Q: What does PBE+D3(BJ) give for a Ga(W) center in ordered W₀.₅Mo₀.₅SSe (P6̄m2, no. 187) (1 out of 4)?
A: The unit-cell parameter a is 3.252 angstrom, the lattice constant c is 12.32 angstrom, the average nearest-neighbor distance at the 6-coordinate dopant site is 2.558 angstrom and the relative change in volume per atom is 1.769 %.

Q: What does GFN1-xTB (tight binding) give for GeSi₁₁ (P4̄m2, no. 115)?
A: The c13 is 61.13 GPa, the c33 is 126.3 GPa and the c44 is 56.45 GPa.

Q: What does PBE+D4 give for a Cl(S) center in a sheet of silicon(IV) sulfide (1 out of 24) (remark: doubtful: it includes the strain energy of another functional's geometry)?
A: The energy of substitution is 1.3 eV.

Q: What does DFT (PBEsol) give for an In₃As₂Sb(112̄0) slab (P3m1, no. 156) (4.4 Å thick)?
A: The average nearest-neighbour interatomic distance is 2.628 angstrom, the film thickness t from the outermost nuclear positions is 3.155 angstrom and the separation of the closest pair of atoms is 2.591 angstrom.